Simulation summary

Compound, System, Method, Remark, Result
"amorphous multicomponent oxide with In, Ga and Zn cations in a mole ratio of 1:3:6", "In atom (with a share of the trapped electrons; neighbours O at 2.15, 2.25, 2.27 and 2.55 Å; nearest metal Zn at 2.73 Å; 1.64 Å from the defect) at an O vacancy with one H 3.6 Å away (charge -1; as H on metal; the missing O was bonded to 4 Zn; the metals nearest to the vacant site are Zn at 1.6 Å, In at 1.6 Å, Zn at 1.9 Å, Zn at 3.3 Å and Zn at 3.5 Å)", LAK on r2SCAN geometries, "such values missed their lab check, which had only other elements; a learned potential made the glass; metals trap two of the electrons, and in HSE06 such forms are almost never as stable as charge +1", ¹¹⁵In quadrupolar coupling constant C_Q -311 MHz; electric-field-gradient (EFG) asymmetry η 0.22
amorphous InZnO_x (In/Zn = 2/1), "In atom (bonded to 4 O and 1 H; to 5 O without the defect; 2.21 Å from the defect) at an O vacancy holding one H (charge +1; as H on metal; the missing O was bonded to 4 In and 1 Zn; nearest metals Zn at 2.1 Å, In at 2.3 Å, In at 2.3 Å, In at 2.5 Å and In at 2.7 Å)", HSE06 on r2SCAN geometries, "such values missed their lab check, which had only other elements; a learned potential made the glass", ¹¹⁵In quadrupolar coupling constant C_Q 196 MHz
"amorphous multicomponent oxide with In, Ga and Zn cations in a mole ratio of 3:1:1", "In atom (bonded to 4 O and 1 H; to 5 O without the defect; 1.77 Å from the defect) at an O vacancy holding one H (charge -1; as H on metal; the missing O was bonded to 2 In and 2 Zn; nearest metals Zn at 1.7 Å, In at 1.9 Å, Zn at 2.2 Å, In at 2.4 Å and Zn at 3.3 Å)", HSE06 on r2SCAN geometries, "such values missed their lab check, which had only other elements; a learned potential made the glass; it may ionize in a larger cell; metals trap two of the electrons, and in HSE06 such forms are almost never as stable as charge +1", ¹¹⁵In quadrupolar coupling constant C_Q 226 MHz
"amorphous multicomponent oxide with In, Ga and Zn cations in a mole ratio of 1:1:2", "In atom (bonded to 5 O; 2.81 Å from the defect) at an O vacancy holding two H (charge +2; as one H on metal and a hydroxyl; the missing O was bonded to 1 In, 1 Ga and 2 Zn; nearest metals Zn at 2.0 Å, Zn at 2.0 Å, In at 2.2 Å, Ga at 2.4 Å and Zn at 3.4 Å)", HSE06 on r2SCAN geometries, "such values missed their lab check, which had only other elements; a learned potential made the glass", ¹¹⁵In quadrupolar coupling constant C_Q -310 MHz
amorphous In-Ga oxide (In:Ga = 2:1), "In atom (bonded to 6 O; 3.95 Å from the defect) at an O vacancy with one H 2.6 Å away (charge -1; as H on metal; the missing O was bonded to 2 In and 1 Ga; the metals nearest to the vacant site are In at 1.4 Å, In at 1.9 Å, Ga at 2.2 Å, In at 3.4 Å and In at 3.4 Å)", LAK on r2SCAN geometries, "such values missed their lab check, which had only other elements; a learned potential made the glass; metals trap two of the electrons, and in HSE06 such forms are almost never as stable as charge +1; the sign means little, as η is near 1", ¹¹⁵In quadrupolar coupling constant C_Q 182 MHz
"amorphous multicomponent oxide with In, Ga and Zn cations in a mole ratio of 10:1:1", "In atom (bonded to 6 O; 3.28 Å from the defect) at an O vacancy holding one H (charge +1; as H on metal; the missing O was bonded to 1 In, 1 Ga and 1 Zn; nearest metals Ga at 1.8 Å, Zn at 2.0 Å, In at 2.2 Å, In at 3.3 Å and In at 3.7 Å)", LAK on r2SCAN geometries, "such values missed their lab check, which had only other elements; a learned potential made the glass; the structure isn't a minimum in HSE06", ¹¹⁵In quadrupolar coupling constant C_Q 192 MHz
"amorphous multicomponent oxide with In, Ga and Zn cations in a mole ratio of 3:2:1", "In atom (bonded to 5 O; to 6 O without the defect; 2.26 Å from the defect) at an O vacancy (charge +2; the missing O was bonded to 2 In, 1 Ga and 1 Zn; nearest metals In at 2.3 Å, In at 2.3 Å, Ga at 2.3 Å, Zn at 2.4 Å and Ga at 3.6 Å)", LAK on r2SCAN geometries, "such values missed their lab check, which had only other elements; a learned potential made the glass; includes a lasting rearrangement of the glass", ¹¹⁵In quadrupolar coupling constant C_Q -288 MHz
"amorphous multicomponent oxide with In, Ga and Zn cations in a mole ratio of 4:1:1", "In atom (bonded to 5 O at 2.10 to 2.21 Å), defect-free, quenched sample 5", LAK on r2SCAN geometries, "such values missed their lab check, which had only other elements; a learned potential made the glass", ¹¹⁵In quadrupolar coupling constant C_Q 162 MHz
"amorphous multicomponent oxide with In, Ga and Zn cations in a mole ratio of 2:3:1", "In atom (bonded to 5 O; 3.97 Å from the defect) at an O vacancy holding one H (charge -1; as H on metal; the missing O was bonded to 2 In, 1 Ga and 1 Zn; nearest metals In at 1.7 Å, Zn at 2.2 Å, Ga at 2.3 Å, In at 3.1 Å and Ga at 3.4 Å)", HSE06 on r2SCAN geometries, "such values missed their lab check, which had only other elements; a learned potential made the glass; it may ionize in a larger cell; metals trap two of the electrons, and in HSE06 such forms are almost never as stable as charge +1; the sign means little, as η is near 1", ¹¹⁵In quadrupolar coupling constant C_Q 229 MHz
amorphous In-Zn oxide (In:Zn = 1:1), "In atom (bonded to 6 O; 3.66 Å from the defect) at an O vacancy (charge 0; the missing O was bonded to 2 In and 2 Zn; nearest metals In at 1.7 Å, In at 2.0 Å, Zn at 2.1 Å, Zn at 2.5 Å and In at 3.6 Å)", LAK on r2SCAN geometries, "such values missed their lab check, which had only other elements; a learned potential made the glass", ¹¹⁵In quadrupolar coupling constant C_Q 27 MHz
amorphous InGaO_x (In/Ga = 3/1), "In atom (bonded to 6 O; 3.67 Å from the defect) at an O vacancy with one H 3.6 Å away (charge -1; as H on metal; the missing O was bonded to 3 In and 1 Ga; the metals nearest to the vacant site are Ga at 1.3 Å, In at 1.7 Å, In at 2.6 Å, In at 2.6 Å and In at 3.7 Å)", r2SCAN, "such values missed their lab check, which had only other elements; a learned potential made the glass; metals trap two of the electrons, and in HSE06 such forms are almost never as stable as charge +1; the sign means little, as η is near 1", ¹¹⁵In quadrupolar coupling constant C_Q 152 MHz; electric-field-gradient (EFG) asymmetry η 0.94
In2O3 with an amorphous structure, "In atom (bonded to 5 O at 2.00 to 2.18 Å), defect-free, quenched sample 7", LAK on r2SCAN geometries, "such values missed their lab check, which had only other elements; a learned potential made the glass", ¹¹⁵In quadrupolar coupling constant C_Q 327 MHz
amorphous In-Ga-Zn oxide (In:Ga:Zn = 2:1:3), "In atom (bonded to 6 O; to 5 O without the defect; 3.64 Å from the defect) at interstitial H (charge -1; as H on metal; nearest metals Zn at 1.7 Å, Zn at 1.9 Å, Zn at 2.5 Å, Zn at 2.8 Å and Zn at 3.1 Å)", HSE06 on r2SCAN geometries, "such values missed their lab check, which had only other elements; a learned potential made the glass; usually not the lowest form at this charge; includes a lasting rearrangement of the glass", ¹¹⁵In quadrupolar coupling constant C_Q 243 MHz
amorphous InZnO_x (In/Zn = 5/1), "In atom (bonded to 5 O; to 6 O without the defect; 2.56 Å from the defect) at an O vacancy (charge +2; the missing O was bonded to 4 In; nearest metals In at 2.4 Å, In at 2.4 Å, In at 2.6 Å, In at 2.7 Å and In at 3.6 Å)", r2SCAN, "such values missed their lab check, which had only other elements; a learned potential made the glass; the sign means little, as η is near 1", ¹¹⁵In quadrupolar coupling constant C_Q -208 MHz; electric-field-gradient (EFG) asymmetry η 0.96
amorphous In-Ga-Zn oxide (In:Ga:Zn = 1:4:1), "In atom (bonded to 6 O; 4.00 Å from the defect) at an O vacancy holding two H (charge +2; as one H on metal and a hydroxyl; the missing O was bonded to 2 Ga and 1 Zn; nearest metals Ga at 1.8 Å, Ga at 1.9 Å, Zn at 2.6 Å, Ga at 2.9 Å and Ga at 3.7 Å)", HSE06 on r2SCAN geometries, "such values missed their lab check, which had only other elements; a learned potential made the glass", ¹¹⁵In quadrupolar coupling constant C_Q -265 MHz
amorphous In-Ga-Zn oxide (In:Ga:Zn = 2:1:2), "In atom (bonded to 5 O at 2.05 to 2.36 Å), defect-free, quenched sample 5", r2SCAN with semicore states, "such values missed their lab check, which had only other elements; a learned potential made the glass", ¹¹⁵In quadrupolar coupling constant C_Q 213 MHz
"amorphous multicomponent oxide with In, Ga and Zn cations in a mole ratio of 1:2:1", "In atom (bonded to 5 O at 2.06 to 2.24 Å), defect-free, quenched sample 5", r2SCAN with semicore states, "such values missed their lab check, which had only other elements; a learned potential made the glass", ¹¹⁵In quadrupolar coupling constant C_Q -273 MHz
amorphous In-Ga-Zn oxide (In:Ga:Zn = 3:1:2), "In atom (bonded to 6 O; 3.84 Å from the defect) at an O vacancy (charge 0; the missing O was bonded to 1 In and 2 Zn; nearest metals Zn at 1.7 Å, Zn at 1.8 Å, In at 1.8 Å, In at 3.2 Å and Ga at 3.5 Å)", r2SCAN, "such values missed their lab check, which had only other elements; a learned potential made the glass", ¹¹⁵In quadrupolar coupling constant C_Q -216 MHz; electric-field-gradient (EFG) asymmetry η 0.57
"InGaZnO4 (amorphous, low density, 5.24 g/cm³)", "In atom (bonded to 5 O; 2.65 Å from the defect) at interstitial H (charge +1; as a hydroxyl; nearest metals Zn at 2.5 Å, In at 2.7 Å, Zn at 3.0 Å, Zn at 3.1 Å and Ga at 3.4 Å)", HSE06 on r2SCAN geometries, "such values missed their lab check, which had only other elements; a learned potential made the glass; includes a lasting rearrangement of the glass", ¹¹⁵In quadrupolar coupling constant C_Q -209 MHz
amorphous In-Ga-Zn oxide (In:Ga:Zn = 5:1:6), "In atom (bonded to 6 O; 3.68 Å from the defect) at an O vacancy holding two H (charge +2; as one H on metal and a hydroxyl; the missing O was bonded to 1 In and 2 Zn; nearest metals Zn at 1.9 Å, Zn at 2.0 Å, In at 2.2 Å, Zn at 2.7 Å and Zn at 3.1 Å)", r2SCAN, "such values missed their lab check, which had only other elements; a learned potential made the glass", ¹¹⁵In quadrupolar coupling constant C_Q -76 MHz; electric-field-gradient (EFG) asymmetry η 0.64
amorphous InZnO_x (In/Zn = 1/2), "In atom (neighbours O at 2.03, 2.06, 2.10, 2.17 and 2.36 Å; nearest metal Zn at 3.00 Å; 1.95 Å from the defect) at an O vacancy (charge +2; the missing O was bonded to 2 In and 2 Zn; nearest metals Zn at 1.9 Å, In at 1.9 Å, Zn at 2.0 Å, In at 2.5 Å and Zn at 3.0 Å)", HSE06 on r2SCAN geometries, "such values missed their lab check, which had only other elements; a learned potential made the glass", ¹¹⁵In quadrupolar coupling constant C_Q 270 MHz; electric-field-gradient (EFG) asymmetry η 0.82
amorphous In-Ga oxide (In:Ga = 1:1), "In atom (bonded to 5 O at 2.08 to 2.33 Å), defect-free, quenched sample 6", LAK on r2SCAN geometries, "such values missed their lab check, which had only other elements; a learned potential made the glass", ¹¹⁵In quadrupolar coupling constant C_Q -180 MHz
"amorphous multicomponent oxide with In, Ga and Zn cations in a mole ratio of 2:1:1", "In atom (bonded to 6 O; 3.21 Å from the defect) at an O vacancy holding two H (charge +2; as one H on metal and a hydroxyl; the missing O was bonded to 1 In, 2 Ga and 1 Zn; nearest metals Ga at 1.7 Å, Zn at 2.0 Å, In at 2.2 Å, Ga at 2.9 Å and In at 3.8 Å)", LAK on r2SCAN geometries, "such values missed their lab check, which had only other elements; a learned potential made the glass", ¹¹⁵In quadrupolar coupling constant C_Q 96 MHz
amorphous In-Ga oxide (In:Ga = 1:5), "In atom (bonded to 6 O at 2.09 to 2.52 Å), defect-free, quenched sample 5", LAK on r2SCAN geometries, "such values missed their lab check, which had only other elements; a learned potential made the glass", ¹¹⁵In quadrupolar coupling constant C_Q 242 MHz